First-principles data

B2Se3 (#62) | r²SCAN+rVV10 | density: 3.52 g/cc | energy above the convex hull of competing phases: 116 meV per atom | energy of cohesion: 4.22 eV/atom
ordered Na2Se0.75S0.25 (#166) | DFT (r2SCAN) | density: 2.48 g/cc | energy above the convex hull of competing phases: 3 meV per atom | energy of cohesion: 2.86 eV/atom
Na2FeCl4 (Pbam) | r²SCAN+U | density: 2.63 g/cc | energy above the convex hull of competing phases: 4 meV per atom
ordered Gd2Mg0.5Zn0.5 (#123) | DFT-PBE | density: 6.98 g/cc | energy above the convex hull of competing phases: 16 meV per atom | energy of cohesion: 3.03 eV/atom | total density of states (TDOS) at E_F: 1.13 per eV per atom
strontium lanthanum tantalum oxide Sr2LaTa3O11 (#71) | DFT (r2SCAN) | density: 7.04 g/cc | energy above the convex hull of competing phases: 23 meV per atom | energy of cohesion: 7.06 eV/atom
sodium molybdenum oxide Na2MoO4 (#122) | DFT (r2SCAN) | density: 2.92 g/cc | energy above the convex hull of competing phases: 45 meV per atom | energy of cohesion: 4.93 eV/atom; vs experiment: Na2MoO4 (cubic, H1_1 type, Fd-3m): density 3.6 g/cm³
intermetallic PdBe2 (#70) | DFT (r2SCAN) | density: 6.69 g/cc | energy of cohesion: 4.31 eV/atom | total density of states (TDOS) at E_F: 0.206 per eV per atom
rubidium rhodium oxide Rb8Rh2O9 (#2) | DFT (r2SCAN) | density: 3.99 g/cc | energy above the convex hull of competing phases: 25 meV per atom | energy of cohesion: 3.45 eV/atom
CaZnAs2 (Imm2) | r²SCAN+rVV10 | density: 5.11 g/cc | energy above the convex hull of competing phases: 34 meV per atom | energy of cohesion: 3.31 eV/atom
yttrium scandium oxide YScO3 (#161) | DFT (r2SCAN) | density: 4.71 g/cc | energy above the convex hull of competing phases: 36 meV per atom | energy of cohesion: 7.17 eV/atom; vs experiment: YScO3 (perovskite, Pnma): density 4.931 g/cm³ (from unit-cell volume)
silver copper oxide Ag2Cu2O3 (#141) | r²SCAN+rVV10 | density: 7.13 g/cc | energy above the convex hull of competing phases: 18 meV per atom | energy of cohesion: 3.83 eV/atom
NaReO4 (P4/nbm) | DFT (r2SCAN) | density: 5.42 g/cc | energy above the convex hull of competing phases: 45 meV per atom | energy of cohesion: 5.27 eV/atom; vs experiment: NaReO4 (I41/a): density 5.24 g/cm³
ErCuSi (P63/mmc) | DFT-PBE | density: 7.87 g/cc | total density of states (TDOS) at E_F: 0.38 per eV per atom
hafnium boride HfB (#55) | DFT-PBE | density: 11.95 g/cc | energy above the convex hull of competing phases: 28 meV per atom | energy of cohesion: 7.06 eV/atom | total density of states (TDOS) at E_F: 0.49 per eV per atom; vs experiment: HfB (cubic, Fm-3m): density 12.8 g/cm³
cesium chromium chloride Cs2CrCl4 (#15) | r²SCAN+U | density: 3.32 g/cc | energy above the convex hull of competing phases: 55 meV per atom
cerium platinum oxide CePt2O6 (#162) | DFT (r2SCAN) | density: 9.08 g/cc | energy above the convex hull of competing phases: 43 meV per atom | energy of cohesion: 5.21 eV/atom